| crystal | symmetry | system | functional | remark | result | lab value |
|---|---|---|---|---|---|---|
| Al2PAs | R3m | - | LDA | - | bulk elastic modulus 81 GPa | - |
| chalcopyrite CdSiAs2 | - | - | PBEsol | - | reciprocal of the direction-averaged inverse hole effective mass 0.103 m0 | - |
| Bi2 Se1 Te1 | P3m1, No. 156 | +2% biaxial strain in the (0001) plane | PBE+D3(BJ) | - | relative change in the (0001) interplanar spacing -2.313 % | - |
| BiRuFe2O6 | R3 | - | PW91 | not the ground state; doubtful: the run may have ended in a false, metastable or unconverged electronic or spin state | magnetic moment 0.66 μ_B/atom | - |
| Sc2AlBiO6 | R3 | R3 order with 100% unlike pairs | PBEsol | - | lattice parameter along the a axis 5.347 Å; c-axis lattice parameter 14.35 Å; density 5.916 g/cm3; average distance from each atom to its closest neighbor 2.005 Å | - |
| As1 Mo1 P3 W1 | Cm, No. 8 | - | PET-MAD-S 1.6 (machine-learned potential) | - | V/N 15.4 Å³ per atom | - |
| Al5 Ta1 | P6322, No. 182 | - | PET-MAD-S 1.6 (machine-learned potential) | - | V/N 15.9 Å³ per atom | - |
| ideal beta-cristobalite GeO2 | - | - | HSE06@PBE | - | theoretical energy gap 4.74 eV | GeO2 (rutile, P42/mnm): band gap = 4.68 eV |
| AuHgSn8 | C222 | -1.6% uniaxial strain along [100] | PBE | - | maximum first-shell Hg–neighbour separation r_max 3.089 Å | - |
| Nb6V3Ni3C2 | Imm2 | - | PBE | - | V/N 13.9 Å³ per atom | - |
| O2 Rb1 Tl1 | R-3m, No. 166 | - | PBEsol | - | theoretical smallest direct gap 1.075 eV | - |
| NbSF2 | P4/mmm | - | PBEsol | - | Debye temperature ΘD from the average sound velocity 449.7 K | - |
| Al7 Ni1 | I4/mmm, No. 139 | +3.6% biaxial strain in the (001) plane | PET-OMAD-S (machine-learned potential) | without LO-TO splitting | highest phonon wavenumber at q = 0 (without LO–TO splitting) 344 1/cm | - |
| Hf1 Li2 Mo1 O4 | P-6m2, No. 187 | - | r2SCAN | - | electronic DOS in a window of about ±0.2 eV centered on the Fermi energy 0.619 states/eV per atom | - |
| CoTe | P63/mmc | - | PBEsol | - | formation enthalpy -0.13 eV per atom | formation enthalpy = -37.6 kJ/mol (NiAs type, 298 K) |
| K2 Pt1 S1 Se1 | Pmmm, No. 47 | -1.6% biaxial strain in the (001) plane | PBE0@PBE | - | theoretical smallest direct gap 3.424 eV | - |